Computed values

compound  case  theory  remark  E − E_Pca2_1 [meV per formula unit]
Bi-doped antipolar orthorhombic Pbca ZrO2 with 12.5% Bi on the cation sites and 3.12% charge-compensating O vacancies on the O sites  relaxed lattice parameters and positions (zero stress), one Zr28Bi4O62 SQS, no configurational averaging  r2SCAN+rVV10  not checked against measurements  1.4
monoclinic (P21/c) HfO2 with La on 3.12% of the cation sites, Al on 3.12% of the cation sites and compensating vacancies on 1.56% of the O sites  stress-free, one quasi-random Hf30LaAlO63 cell  r2SCAN+rVV10  not checked against measurements  -25.3
non-polar orthorhombic (Pbcn) Hf0.5Zr0.5O2 with Mo on 12.5% of the cation sites and charge-compensating vacancies on 6.25% of the cation sites  relaxed lattice parameters and positions (zero stress), one Zr14Hf12Mo4O64 SQS, no configurational averaging  DFT (r2SCAN)  not checked against measurements  -13.9
P42/nmc tetragonal HfO2, Mn on 9.38% of cation sites, compensating O vacancies on 4.69% of O sites  relaxed lattice parameters and positions (zero stress), one Hf29Mn3O61 SQS, no configurational averaging  DFT (r2SCAN)  the same calculation in r2SCAN+rVV10 missed its lab check; the polar phase is strongly distorted; the tetragonal cell is distorted, and is tetragonal only on average  -6.4
tetragonal (P42/nmc) ZrO2 with Al on 12.5% of the cation sites, Ti on 6.25% of the cation sites and compensating vacancies on 3.12% of the O sites  stress-free, one quasi-random Zr26Al4Ti2O62 cell  r2SCAN+rVV10  this method missed its lab check  -49.8
antipolar orthorhombic (Pbca) ZrO2 with C on 6.25% of the cation sites  stress-free, one quasi-random Zr30C2O64 cell  HSE06 on r2SCAN+rVV10 geometries  not checked against measurements  0.9
non-polar orthorhombic (Pbcn) HfO2 with Al on 6.25% of the cation sites, Si on 3.12% of the cation sites and compensating vacancies on 1.56% of the O sites  stress-free, one quasi-random Hf29Al2SiO63 cell  DFT (r2SCAN)  not checked against measurements  16.9
P21/c monoclinic phase of HfO2 with B dopants at 12.5% of cation sites and charge-neutralizing O vacancies at 3.12% of sites  relaxed lattice parameters and positions (zero stress), one Hf28B4O62 SQS, no configurational averaging  HSE06 on r2SCAN+rVV10 geometries  not checked against measurements  -85.0
Lu/Ta co-doped orthorhombic Pbcn Hf0.5Zr0.5O2 with 12.5% Lu and 12.5% Ta on the cation sites  relaxed lattice parameters and positions (zero stress), one Hf12Zr12Lu4Ta4O64 SQS, no configurational averaging  DFT-PBEsol  not checked against measurements  60.2
P42/nmc tetragonal Hf0.5Zr0.5O2 containing 3.12% aluminum and 3.12% tantalum on the metal sites  relaxed lattice parameters and positions (zero stress), one Hf15Zr15AlTaO64 SQS, no configurational averaging  DFT-PBEsol  the same calculation in r2SCAN+rVV10 missed its lab check  34.8
P42/nmc tetragonal ZrO2 containing 12.5% tin on the metal sites  relaxed lattice parameters and positions (zero stress), one Zr28Sn4O64 SQS, no configurational averaging  DFT-PBEsol  the same calculation in r2SCAN+rVV10 missed its lab check  20.9
P42/nmc tetragonal HfO2 containing 6.25% lanthanum and 6.25% tantalum on the metal sites  relaxed lattice parameters and positions (zero stress), one Hf28La2Ta2O64 SQS, no configurational averaging  DFT (r2SCAN)  the same calculation in r2SCAN+rVV10 missed its lab check; the tetragonal cell is distorted, and is tetragonal only on average  41.4
tetragonal ZrO2 (P42/nmc) with cation sites 3.12% occupied by Si and O sites 3.12% vacant, uncompensated  relaxed lattice parameters and positions (zero stress), one Zr31SiO62 SQS, no configurational averaging  r2SCAN+rVV10  this method missed its lab check  -12.0
P21/c monoclinic phase of ZrO2 with Ba dopants at 9.38% of cation sites and charge-neutralizing O vacancies at 4.69% of sites  relaxed lattice parameters and positions (zero stress), one Zr29Ba3O61 SQS, no configurational averaging  DFT (LDA)  not checked against measurements; the polar phase is strongly distorted  15.5
monoclinic (P21/c) Hf0.5Zr0.5O2 with Gd on 12.5% of the cation sites, Si on 6.25% of the cation sites and compensating vacancies on 3.12% of the O sites  stress-free, one quasi-random Hf13Zr13Gd4Si2O62 cell  DFT (r2SCAN)  not checked against measurements; a more distorted form of the stress-free polar phase is lower  -15.8
monoclinic P21/c ZrO2 with 3.12% Sn substitution on the cation sublattice and 1.56% uncompensated vacancies on the O sublattice  relaxed lattice parameters and positions (zero stress), one Zr31SnO63 SQS, no configurational averaging  DFT-PBEsol  not checked against measurements  -39.7